RuTi (Pm-3m, no. 221), beryllium diffusion via vacancies, on Ru's site, paired with a vacancy of Ru
functional: PBEsol on r2SCAN geometries
remark: not checked against measurements; a structure wasn't relaxed in its final electronic state
solute-vacancy binding energy (positive if they attract): 0.01 eV

InGaZnO4 (amorphous, low density, 5.24 g/cm³), O atom (of a hydroxyl; neighbours Zn at 2.03 Å (which has 4 O), Zn at 2.12 Å (5 O), In at 2.37 Å (5 O); H at 0.968 Å; 0.97 Å from the defect) at interstitial H (charge -1; as a hydroxyl; nearest metals Zn at 2.5 Å, Zn at 2.6 Å, In at 2.8 Å, Ga at 2.9 Å and Zn at 3.1 Å)
functional: HSE06 ΔSCF on r2SCAN geometries
remark: a learned potential made the glass; the structure isn't a minimum in HSE06; metals trap two of the electrons, and in HSE06 such forms are almost never as stable as charge +1; without the cell's charged background, about 0.2 eV higher per unit of positive charge
core-level O 1s binding-energy shift (relative to its element's mean in the defect-free film): 1.61 eV

Cl/Si(100)-(2×1) with Cl-Si-Si-Cl dimers, etch step ClF3(g) → ClF (near the surface, with no covalent bond to it) + F (held as an anion, near the surface but with no covalent bond to it) + F (on the site's own Si), with the surface's Si-Si parted (the first reaction of ClF3 near the Si-Si dimer bond of (*Si)2(*SiCl)SiCl), 1.18 nm² cell
functional: r2SCAN+rVV10
remark: its k-points omit Γ, so the gap may be too wide; the path was followed in a higher electronic state
calculated gap of the thin slab with its surface states (with the products adsorbed): 0.38 eV

the aqueous cleavage of the Si-N bond of Si(NHSiH3)2(NH2)-NHSiH3 (a cluster model of silicon nitride) by two HF, 3 further explicit waters, etchant at 1 mol/L, its parts already together, associative path
functional: r2SCAN-D4/SMD//B3LYP-D4
remark: this method missed its lab check; ωB97M-V's Si-N barriers are far below those from measured etch rates
Gibbs energy barrier at 25 °C (largest rise from the reactants or any minimum reached first): 35.9 kJ/mol
log10 of the Eyring rate per bond in s⁻¹ (25 °C, 1 mol/L of preassociated etchant): 6.5

gaseous MnO, name: manganese monoxide
functional: binary-encounter-Bethe (BEB) theory on Hartree-Fock orbitals with an ωB97M-V threshold
remark: not checked against measurements; its ionization threshold is unsure
peak total electron-impact ionization cross section: 5.17 Å²

amorphous indium-gallium oxide (1:1 In:Ga), O atom (bonded to 2 In and 1 Ga; 2.62 Å from the defect) at an O vacancy holding one H (charge +1; as H on metal; the missing O was bonded to 1 In and 2 Ga; nearest metals Ga at 1.9 Å, In at 2.3 Å, Ga at 2.8 Å, In at 3.5 Å and In at 3.6 Å)
functional: LAK on r2SCAN geometries
remark: such values missed their lab check; a learned potential made the glass
quadrupole coupling C_Q of ¹⁷O: 4.89 MHz

monoclinic HfO2 (P21/c), Ba on Hf's site next to a vacancy of O, on the O site with 3 Hf neighbours at a mean 2.08 Å, net spin 0 μB at charge +2 and 1 μB at charge +1
functional: HSE06 hybrid DFT
remark: one charge is never the lowest (negative U); one vibration describes it poorly; from an extrapolated curve; such barriers missed their lab check, and real ones can be far lower
classical capture barrier from the configuration-coordinate curves (electron capture at charge +2): 0.00 eV
Marcus capture barrier (electron capture at charge +2): 0.05 eV

O3(a) → O2(a) + O(a) on the Ru(10-15) surface with a preadsorbed oxygen density of 8.9 atoms/nm², 1.35 nm² cell
functional: RPBE//rev-vdW-DF2
remark: not checked against measurements; an adsorbed state may be short-lived; it may split as it lands; the layer rearranges into a higher form than its reference, and a lower one may exist; the search may have missed a lower arrangement of the layer
reaction energy (each species adsorbed separately): -1.88 eV

atomic F adsorbed on Ir(111) precovered with 5.8 O per nm², 1.03 nm² cell
functional: rev-vdW-DF2
shortest bond from adsorbate F to surface Ir: 1.95 Å

N dangling bond (backed by two Si) with Se in place of the N near the interface of Si3N4 on the polar faces of GaN, 2.5 Å into the amorphous Si3N4 from interface 2, the N face, (000-1), of GaN against Si3N4
functional: r2SCAN meta-GGA
remark: one site in one model; not checked against measurements
passivation reaction energy (negative if exothermic) exchanging atoms with trigonal Se and N2 molecules (Fermi level at mid-gap of GaN): -0.83 eV

otherwise clean AlN(10-10), reaction OH* → O* + H* (decomposition of an adsorbed fragment; the group's H moves to a surface N atom that is three or more bonds from its site, and its O atom bonds to a surface Al atom that is two bonds from its site) at two bonded surface atoms (Al-OH and N-H), 1.23 nm² cell
functional: rev-vdW-DF2//r2SCAN+rVV10
remark: r2SCAN+rVV10 missed its lab check on barriers
activation barrier: 1.18 eV
reverse barrier: 1.08 eV

4H-silicon carbide, carbon on the silicon site paired with a gallium atom occupying a silicon lattice site, in its lowest form at each charge
functional: HSE06 hybrid DFT
remark: not checked against measurements
relaxation volume (charge 0): -5.7 Å³
slope of the formation energy with tensile biaxial strain in the (001) plane (charge 0): 180 meV/%
slope of the formation energy with tensile strain under uniaxial stress along [100] (charge 0, minimum over orientations): 30 meV/%
slope of the formation energy with tensile strain under uniaxial stress along [100] (charge 0, maximum over orientations): 91 meV/%

the reaction AlH2* → AlH* + H* on Al-terminated D023-ZrAl3(110)
functional: harmonic transition-state theory on rev-vdW-DF2
remark: this method missed its lab check on barriers
log10 of the forward rate constant in s⁻¹ (200 °C): 11.1
log10 of the forward rate constant in s⁻¹ (300 °C): 11.6
log10 of the forward rate constant in s⁻¹ (400 °C): 11.9
log10 of the backward rate constant in s⁻¹ (300 °C, per site at unit coverages): 11.4

S/Rh(100) with 10.5 S atoms nm⁻² adsorbed on the originally clean surface, reaction S(g) → S(surface), 1.15 nm² cell
functional: rev-vdW-DF2//r2SCAN+rVV10
remark: r2SCAN+rVV10 missed its lab check; a rebuilt layer, which a real surface needn't reach; r2SCAN+rVV10's magnetism here may be an artefact
mean reaction energy (from zero up to this coverage): -5.10 eV

pristine β-Si3N4(0001), Si atom (bonded to 2 H and 2 N, and to N of the surface) of intact adsorbed SiH2(NHtBu)2, coverage 0.67 per nm²
functional: r2SCAN ΔSCF on r2SCAN+rVV10 geometries
remark: not checked against measurements; the surface is metastable, as it has a lower form; partly dissociated, with a bond stretched by over 18%; at best metastable, as a reacted form is lower
core-level Si 2p3/2 binding-energy shift (relative to Si bonded to 2 H and 2 N in gaseous SiH2(NHtBu)2): 0.42 eV
initial-state part of the Si 2p3/2 shift (relative to Si bonded to 2 H and 2 N in gaseous SiH2(NHtBu)2): 1.81 eV
final-state (screening) part of the Si 2p3/2 shift (relative to Si bonded to 2 H and 2 N in gaseous SiH2(NHtBu)2): -1.39 eV

Mo(110)-(2×1) with 0.5 ML of O in threefold hollow sites, F atom (bonded to C) of intact adsorbed CF2, coverage 0.89 per nm²
functional: r2SCAN ΔSCF on r2SCAN+rVV10 geometries
remark: not checked against measurements
core-level F 1s binding-energy shift (relative to F bonded to C in gaseous CF2, after adding the adsorbate-free surface's work function): -4.76 eV
initial-state part of the F 1s shift (relative to F bonded to C in gaseous CF2, after adding the adsorbate-free surface's work function): -1.21 eV
final-state (screening) part of the F 1s shift (relative to F bonded to C in gaseous CF2, after adding the adsorbate-free surface's work function): -3.55 eV

dried non-crystalline SiO2 with strained, surface-exposed Si and free OH at an areal density of 1.4 nm⁻², N atom (bonded to H, C and Si, and to Si of the surface) of intact adsorbed SiH2(NHtBu)2, coverage 0.69 per nm²
functional: PBEsol ΔSCF on r2SCAN+rVV10 geometries
remark: not checked against measurements; one small patch, and a learned potential made the glass; the surface is metastable, as it has a lower form
core-level N 1s binding-energy shift (relative to N bonded to H, C and Si in gaseous SiH2(NHtBu)2): 2.30 eV

bare Au(111) facet, reaction Ti(NMe2)4 → Ti(NMe2)3* + NMe2* (dissociative adsorption), 1.16 nm² cell
functional: r2SCAN+rVV10
Ti-N distance at the transition state (a bond that the reaction breaks): 3.07 Å
lower bound on the transition state's imaginary frequency: 35 cm-1

one additional N atom incorporated in an amorphous Ta50N32O18 matrix, in one cell, at the most stable site, with nearby atoms Ta 1.98, Ta 2.01, Ta 2.10, Ta 2.16 Å away
functional: r2SCAN meta-GGA
remark: a most stable site has a host atom moved to another place, and a lower one may have been missed; a learned potential made the glass
Bader charge of N: -1.63 e
rough partial volume of N: 12.4 Å³
largest displacement of a host atom (one of N): 2.75 Å

YAG (YAG) (Ia-3d, no. 230), interstitial gold atom
functional: r2SCAN with HSE06 band edges
remark: a lower state may be missing; spin-orbit coupling matters here, and is left out; less sure for a partly filled d or f shell; a charge may not be stable; an unsure finite-size correction; the carriers may be the host's own; the host's gap may be too narrow
transition level above valence band (+5/+3): 0.11 eV
transition level below conduction band (+5/+3): 6.14 eV

amorphous In-Ga-Zn oxide (In:Ga:Zn = 1:4:1), O atom (neighbours Ga at 1.85 Å (which has 4 O), Zn at 1.97 Å (4 O), Ga at 2.09 Å (5 O), In at 2.21 Å (5 O)), defect-free, quenched sample 5, 1 eV broadening, energy scale calibrated to ZnO's measured peak
functional: LAK with a full core hole on r2SCAN geometries
remark: not checked against measurements; a learned potential made the glass
peak cross-section of the O K-edge absorption (1st of 2 peaks): 1.22 Mb
peak cross-section of the O K-edge absorption (2nd of 2 peaks): 0.70 Mb

reaction of HF and H3O⁺ with Ge(OH)3-GeH3 in water breaking the Ge-Ge bond (cluster model of Ge), 3 further explicit waters, etchant at 1 mol/L, its parts already together, associative path
functional: ωB97M-V/C-PCM//B3LYP-D4
remark: this method missed its lab check; the change with temperature is unreliable; ωB97M-V's barriers for Ge and SiGe are far above those from measured etch rates
log10 of the Eyring rate per bond in s⁻¹ (80 °C, 1 mol/L of preassociated etchant): -19.4

the reaction SiCl4* → SiCl3* + Cl* on Co/Si-terminated CoSi(100) precovered with 3.4 CO per nm², 1.17 nm² cell
functional: RPBE//rev-vdW-DF2
remark: DFT didn't follow the whole path; the reactant is unbound in this method, so this means little
activation barrier from the adsorbed reactant: 0.70 eV

amorphous indium-zinc oxide (1:5 In:Zn), Zn atom (bonded to 4 O; 2.39 Å from the defect) at two interstitial H from a split H2 (charge 0; as one H on metal and a hydroxyl; the metals nearest to either H are Zn at 1.6 Å, Zn at 2.4 Å, Zn at 2.5 Å, In at 2.6 Å and In at 2.7 Å)
functional: r2SCAN meta-GGA
remark: such values missed their lab check; a learned potential made the glass; includes a lasting rearrangement of the glass
quadrupole coupling C_Q of ⁶⁷Zn: 17.2 MHz
field-gradient asymmetry η: 0.47

reaction MoCl5* + SiH3* → MoCl4* + SiH3Cl* on Mo/Si-terminated tetragonal MoSi2(110)
functional: rev-vdW-DF2
remark: this method missed its lab check
activation barrier from the separately adsorbed reactants: 0.59 eV

an O vacancy near the interface of HfSiO4 on Si(001), 0.7 Å into the amorphous HfSiO4 from interface 2, the lower (001) face of Si against HfSiO4, total charge +1, reaction: H in the O vacancy → the vacancy + H on a nearby anion
functional: HISS
remark: one path at one site in one model; not checked against measurements
forward barrier: 2.28 eV
reverse barrier: 1.15 eV
reaction energy (final less initial state): 1.13 eV

beta-gallium oxide (C2/m, no. 12), beryllium atom occupying a gallium lattice site paired with a beryllium atom occupying a gallium lattice site, charge -1, spin 1/2, on the Ga site with 4 O at a mean 1.84 Å and the Ga site with 4 O at a mean 1.84 Å, about Cs symmetry, nucleus: O with 2 Be at 1.81 Å and 1 Ga at 2.12 Å, with the most spin
functional: r2SCAN on HSE06 geometries
quadrupole coupling eQVzz/h of ¹⁷O: -12.2 MHz
net spin on the atom (in its Voronoi cell): 0.829 electrons

amorphous gallium-zinc oxide (2:1 Ga:Zn), O atom (bonded to 2 Ga and 1 Zn at 1.83 to 1.89 Å), defect-free, quenched sample 5
functional: HSE06 on r2SCAN geometries
remark: such values missed their lab check; a learned potential made the glass
quadrupole coupling C_Q of ¹⁷O: 6.23 MHz

bare θ-TaN(0001), ending in Ta, ordered monolayer of the phosphonic acid C12H27O3P (R-PO(OH)2 → RPO3H* + ½ H2, R = dodecyl), 4.48 molecules per nm², 1 per cell
functional: rev-vdW-DF2
remark: not checked against measurements; the uncoated surface has a lower, rebuilt form
reaction energy per molecule (from the uncoated surface and the gas, negative if favourable): -4.08 eV
reaction energy per area (from the uncoated surface and the gas, negative if favourable): -18.3 eV/nm²

vapor-phase oxidative addition (OA) step NiCl2 + CH3CH2I → Ni(C2H5)Cl2I
functional: PBE0-D3(BJ)//ωB97X-D3(BJ)
remark: the same calculation in ωB97M-V missed its lab check on transition metals' reaction enthalpies; spin-contaminated; a ground state's spin is unsure; a species has a lower, rearranged form
reaction enthalpy at 298 K: 74.1 kJ/mol

(100)-oriented Si0.5Ge0.5 in the 2×1 dimer reconstruction with one chemisorbed H at every dimer atom, Si atom (in Cl5Si2; bonded to 3 Cl and Si) of the adsorbed product of the step Si-H* + Si2Cl6 → Si-Si(SiCl3)Cl2* + HCl (SiCl3 = trichlorosilyl), coverage 0.82 per nm²
functional: r2SCAN+rVV10
remark: one random arrangement of the alloy; the product may have lower forms
shortest bond length Si-Cl: 2.03 Å
longest bond length Si-Cl: 2.05 Å
bond length Si-Si: 2.33 Å
height above the adsorbate-free surface's top heavy atom: 3.8 Å

elementary step HCN* → CH* + N* on the Si-terminated (10-12) surface of NbSi2 at a preadsorbed Si coverage of 3.9 nm⁻², 1.53 nm² cell
functional: rev-vdW-DF2
remark: this method missed its lab check on clean surfaces' barriers; the search may have missed a lower arrangement of the layer; the clean surface was searched harder than the layer
energy of the transition state less that on the clean surface, both relative to the gas: 0.79 eV